First-principles data

Within rev-vdW-DF2//r²SCAN+rVV10, the reaction Si-H* + MoCl5 → Si-MoCl4* + HCl on (110)-oriented silicon terminated with one hydrogen per topmost surface atom (1.25 nm² periodic slab model) (remark: r2SCAN+rVV10 missed its lab check on barriers; a spin crossing wasn't calculated) is found to have an activation barrier (from the adsorbed state) of 1.26 eV and a transition-state energy (relative to the separated reactants) of 0.79 eV.